* MnRhSi (No. 189): r2SCAN partial DOS of Mn 3d states at E_F per eV and Mn atom 0.21, partial DOS of Rh 4d states at E_F per eV and Rh atom 0.25, partial DOS of Si 3p states at E_F per eV and Si atom 0.17
* Ba2SnSe2S2 (P21/m), 119Sn Mössbauer spectrum: r2SCAN+rVV10 isomeric shift of Sn referred to CaSnO3 or SnO2 1.34 mm/s, Sn quadrupole splitting 0.17 mm/s, electric field gradient V_zz at Sn -1.98 ×10²¹ V/m², tin electric field gradient (EFG) asymmetry parameter 0.38